Calculations on the (11-20) face of YScCu$_{2}$Ga$_{2}$ [P-3m1] (8.5 Å thick film) with r²SCAN yield a surface energy of 1.69 J/m². Calculations on SnCdHg$_{2}$Se$_{4}$ [I-42m] with SCAN (remark: doubtful: it includes the strain energy of another functional's geometry) yield an energy of mixing from SnHg3Se4 and SnCd3Se4 in the I-42m structure of 4.001 meV/atom. With PET-OMat-S (machine-learned potential), we obtain for Ti$_{3}$CrRu$_{4}$ [P4/mmm] a bulk modulus of 203 GPa. With r²SCAN, we obtain for RhPS [P2$_{1}$3] a median energy of the optical transitions of 3.662 eV. With rSCAN, we obtain for neutral interstitial Cu in PbB$_{2}$O$_{3}$F$_{2}$ [P31m] (supercell of 24 atoms) a theoretical widest gap near the Fermi level of 2.539 eV and a theoretical gap between filled and empty levels of 0.000 eV. Calculations on Mg3Sc4Cu [P4/mmm] with MACE-MPA-0 (machine-learned potential) yield an elastic constant C44 of 50.15 GPa, a Poisson's ratio (Hill average) of 0.300, a longitudinal speed of sound in a polycrystal of 5.305 km/s, a transverse speed of sound in a polycrystal of 2.833 km/s and an elastic Debye temperature of 336.2 K. With HSE06+SOC, we obtain for Rb2FeI4 [P21] (remark: doubtful) a theoretical widest gap near the Fermi level of 3.271 eV. With LDA, we obtain for a (10-10) film of Mn$_{2}$Ge (slab thickness of about 14 Å) a magnetic moment of 1.25 μB per atom. Calculations on a P atom occupying an O lattice site (3-fold site) in a sheet of PdSeO$_{3}$ (palladium(II) selenite) (1 of 18 replaced) with r²SCAN (remark: doubtful) yield an ionization energy of 5.23 eV. Calculations on B$_{3}$PN$_{2}$ [Cmcm] with GFN1-xTB (tight binding) yield a hole mass (harmonic mean over directions) of 0.405 m_e and a highest zone-centre vibration of the computed cell of 1114 cm⁻¹. With GGA-PBEsol, we obtain for the (010) surface of CaLaAgTe3 [P21/m] (6.5 Å film) an electron affinity of 3.85 eV. Calculations on a sheet of In2PbF4 [I4/mmm] (4 layers) with HSE yield an electron affinity of 3.36 eV. With r²SCAN, we obtain for neutral antisite Fe on the Pb sublattice in Sr$_{2}$FePbO$_{6}$ [P2$_{1}$/c] (supercell of 40 atoms) (remark: not the ground state) a mean outward shift of the defect site's first shell of neighbours of -0.272 Å and a largest shift of a host atom of 0.384 Å. With SevenNet-0 (machine-learned potential), we obtain for Ca2AuO2Cl [R-3m] a volume of 19.6 Å³ per atom. With PET-OMAD-S (machine-learned potential), we obtain for SrCa$_{2}$Zn$_{2}$ [I4/mmm] a formation energy of -0.09 eV per atom. With LDA, we obtain for Sr$_{4}$ZnCdGe$_{4}$O$_{2}$S$_{12}$ [P-4] (remark: doubtful) a hole mass (harmonic mean over directions) of 1.593 m_e.